Calculated properties

## tetragonal LaPd2F11 (I4/mcm, #140)
r²SCAN results
elastic constant C11: 115 GPa
elastic constant C12: 74.6 GPa
elastic constant C13: 55.9 GPa
elastic constant C33: 99.0 GPa
elastic constant C44: 41.1 GPa
elastic constant C66: 47.4 GPa